First-principles data

Crystal & Space group & observed & Method & Result \\
\hline
CsAg5Te3 & P42/mnm, no. 136 & - & AM05 & E_form -0.27 eV/atom \\
CdCl2-type NiI2 & - & static permittivity 8 (in the basal plane, infrared reflectivity) & r2SCAN+D4, with HSE06's ε∞ & low-frequency dielectric constant 7.0 \\
AuGa2 & Fm-3m & - & LAK & E_form -0.16 eV/atom \\
EuIrGe3 & I4mm & - & HSEsol & isotropic shear modulus 54.1 GPa; E (polycrystalline average) 139 GPa; aggregate Poisson's ratio 0.285; elastic tensor component C11 191 GPa; elastic tensor component C12 46.6 GPa; elastic tensor component C13 76.5 GPa \\